First-principles data

When Y on Hf's site next to interstitial H in HfO2 (space group Pca21) (charge -1, spin 1/2, about C1 symmetry, nucleus: Hf with 7 O at 2.01 to 2.27 Å and 1 H at 2.18 Å, 2.18 Å from the atom with the most spin) is calculated with PBEsol on HSE06 geometries (remark: this charge is never the stable one; the electron may be partly the host's own; the isotropic part lacks core polarization), the isotropic hyperfine coupling constant of ¹⁷⁷Hf is 19.6 MHz and the axial part (A∥ − A_iso)/2 of the ¹⁷⁷Hf hyperfine tensor is 8.10 MHz.
When a complex of Mg substituting for Hf and Ta substituting for Hf (Mg_Hf–Ta_Hf) in ZrHfO4 (space group Pc) (polar orthorhombic phase, Hf and Zr in alternate (001) planes, charge -2, spin 1/2, about C1 symmetry, nucleus: Hf with 7 O at 2.04 to 2.27 Å, 3.8 Å from the atom with the most spin) is calculated with PBEsol on HSE06 geometries (remark: hardly checked against measurements for such a metal; the isotropic part lacks core polarization), the isotropic hyperfine coupling constant of ¹⁷⁷Hf is 1.86 MHz and the axial part (A∥ − A_iso)/2 of the ¹⁷⁷Hf hyperfine tensor is 0.47 MHz.
When La on Hf's site next to P on Si's site in HfSiO4 (space group I41/amd) (charge +1, spin 1/2, about C2v symmetry, nucleus: Hf with 8 O at 2.08 to 2.34 Å, 2.15 Å from the atom with the most spin, mean of 2 alike) is calculated with HSE06 hybrid DFT (remark: the isotropic part lacks core polarization), the isotropic hyperfine coupling constant of ¹⁷⁷Hf is -15.2 MHz and the axial part (A∥ − A_iso)/2 of the ¹⁷⁷Hf hyperfine tensor is 2.70 MHz.